Simulation summary

HISS gives interstitial nitrogen near the interface of SiO2 on Si3N4 (at a depth of 1.3 Å in amorphous Si3N4 from interface 1, first shell of 1 N + 1 Si for defect charge +1 and 1 N + 2 Si for -1) (remark: one site in one model; the same calculation in HSE06 missed its lab check) a Fermi level above the amorphous Si3N4 VBM at which charge states +1 and 0 have equal formation energy of 1.03 eV and a Fermi level above the amorphous Si3N4 VBM at which charge states 0 and -1 have equal formation energy of 3.22 eV.